[r2SCAN+rVV10] am-Ta2O5 with a surface OH concentration of 4.7 per nm², surface O atom (bonded to 2 Ta, and to Al of the adsorbate; 2.2 Å below the adsorbate-free surface's top heavy atom) beside the adsorbed product of the step O-H* + O-AlMe(OiPr)* → (O)2Al(OiPr)* + CH4 (earlier: AlMe2(OiPr) monomer binds at O-H and loses Me as CH4), surface concentration Γ = 0.79 nm⁻² (remark: one small patch, and a learned potential made the glass; the surface is metastable, as it has a lower form; the product may have lower forms): smallest bonded O–Ta distance = 2.05 Å, longest O–Ta bond length = 2.07 Å, bond length between surface O and adsorbate Al = 1.77 Å